Simulation summary

We ran vdW-DF-cx on LaAu2Zn2 [I4/mmm] (+0.5% uniaxial strain along [001]) and found that its DOS near E_F (about ±0.2 eV) is 0.564 states/eV per atom.
When trigonal ScInGaN₃ [#156] (+0.75% uniaxial strain parallel to [0001]) is calculated with r2SCAN, the mean transverse strain ε_trans is -0.136 %.
When trigonal Cd₃Be₃S₂Se₄ [#156] is calculated with HSE06, the calculated min. direct gap is 2.074 eV and the hole conductivity effective mass (directional harmonic mean) is 0.480 m₀.
When Zr6NiInGa [P-6] is calculated with HSE12, the longitudinal wave speed c_L in a polycrystal is 5.386 km s⁻¹, the speed of sound (shear waves, polycrystal) is 3.048 km s⁻¹ and the Θ_D (elastic) is 367.2 K.
We ran r2SCAN on rhombohedral KLi₂P [#160] (remark: doubtful) and found that its hole conductivity effective mass (directional harmonic mean) is 0.622 m₀.
When tetragonal TiMoSi [#129] is calculated with PET-OMat-S (machine-learned potential), the ΔH_f is -0.5 eV atom⁻¹.
When V10NiPt [P-1] is calculated with BLYP (remark: doubtful: it includes the strain energy of another functional's geometry), the ΔH_f is -0.2 eV atom⁻¹.
When Cd2MnS3 [P63mc] is calculated with PBEsol (remark: not the ground state), the second-order elastic constant C33 is 95.68 GPa, the second-order elastic constant C44 is 14.22 GPa, the largest on-site spin moment is 4.244 Bohr magnetons, the VRH Poisson's ratio is 0.379, the longitudinal wave speed c_L in a polycrystal is 4.371 km s⁻¹ and the speed of sound (shear waves, polycrystal) is 1.932 km s⁻¹.
When rhombohedral HgMg₃S₃Se [#160] is calculated with PBEsol (remark: without LO-TO splitting), the highest phonon wavenumber at q = 0 (without LO–TO splitting) is 378 cm-1.
We ran PET-OMat-S (machine-learned potential) on trigonal YSc₂In₃N₆ [#164] and found that its average volume per atom is 13 Å^3/atom.
We ran r2SCAN on monoclinic CaGe₄O₉ [#5] ((010)-plane biaxial strain: -1%) and found that its static ε_r is 11.
We ran PBEsol+DMFT on RhPdAg4 [Pmmm] and found that its maximum long-time d-shell magnetic moment in the paramagnetic phase is 0.313 Bohr magnetons, its maximum instantaneous local moment of a d shell is 1.202 Bohr magnetons and its effective mass enhancement is 1.382.
When monoclinic Ca₂CN₂I₂ [#12] is calculated with PBEsol, the electron effective mass is 0.75 m₀.
We ran EAM (force field) on tetragonal Ti₂Ag [#139] (-1% uniaxial strain parallel to [001]) and found that its E_strain is 0.273 meV atom⁻¹ and its applied uniaxial stress (σ > 0 for tension) is -0.472 GPa.
When orthorhombic MgTi₂Pt₂ [#71] is calculated with revTPSS, the net spin moment is 0.2 μB/atom.
When In2B2AsP3 [Pm] is calculated with PBEsol, the incompressibility is 91 GPa.